Simulation summary

Mg$_{2}$In$_{6}$Ga [#12] was studied in DFT (r2SCAN), where its bulk elastic modulus equals 46 GPa.

Within DFT (r2SCAN), Cs$_{2}$LiVO$_{4}$ [#36] is found to have a bulk elastic modulus of 32 GPa.

Within DFT (r2SCAN), LaNiIr$_{2}$ [#166] is found to have a bulk elastic modulus of 185 GPa.

C$_{12}$H$_{22}$N$_{10}$O$_{8}$ [#2] was studied in r2SCAN+rVV10, where its bulk elastic modulus equals 23 GPa.